First-principles data

| Compound | System | Theory | Remark | Isotropic hfcc a(³¹P) [MHz] | ³¹P anisotropic hyperfine coupling constant b (A∥ = a + 2b) [MHz] |
|---|---|---|---|---|---|
| gallium phosphide (GaP) | vacant Ga site (Va_Ga), charge -2, spin 1/2, about C3v symmetry, nucleus: P with 3 Ga at 2.32 to 2.34 Å, 3.64 Å from the atom with the most spin, mean of 3 alike | HSE06 | the isotropic part lacks core polarization | 67.5 | 10.4 |